Simulation summary

According to r²SCAN+rVV10, Cs2NaAsS4 in C2/m has an average volume per atom of 31 Å3/atom.